Compound, Symmetry, Case, Functional, Result
TaWS2Se2, P3m1, "+1% biaxial strain in (0001), no Poisson relaxation", PBE+D3(BJ), computed bandgap energy 0.00 eV
SiGe, P3m1, -, GFN1-xTB (tight binding), bulk modulus B 76 GPa